First-principles data

Within PBEsol+D3, zincblende MgSe [F4̄3m, #216] is found to have a mean electron effective mass of 0.19 m_e.
YLaNa₂Se₄ [P2/m, #10] was studied in BLYP (remark: doubtful), where its mean electron effective mass equals 0.57 m_e.